Simulation summary

Q: What does r2SCAN+rVV10 with HSE06 band edges give for the As(0001)/AgI(110) interface (remark: this method failed a lab check: a barrier's change between two metals on one substrate)?
A: The n-SBH is 1.38 eV and the p-SBH is 0.892 eV.

Task: estimate the DFT-r2SCAN result for the Au impurity in Cu at T = 500 K.
Answer: free energy change per solute atom on segregation from the bulk to grain boundaries -0.330 eV, segregation energy at the most favorable site -0.631 eV and solute misfit volume 7.04 Å³

Task: estimate the r2SCAN+rVV10 with HSE06 band edges result for the RbN₃(100)/CdZnTe₂(100) [zincblende (110)] heterojunction, lattice match 3.
Answer: valence-band edge of RbN₃ above that of CdZnTe₂ -2.15 eV and conduction-band edge of RbN₃ above that of CdZnTe₂ 1.88 eV

Q: What does r2SCAN+rVV10 give for TiAl(101) on a CaF₂(110) (fluorite type) substrate (remark: this method failed a lab check: a work of adhesion's change between two substrates)?
A: The work of separation is 0.680 J/m², the adhesion energy Wad (capped at twice the metal's surface energy) is 0.685 J/m² and the contact angle (CA) is 132 °.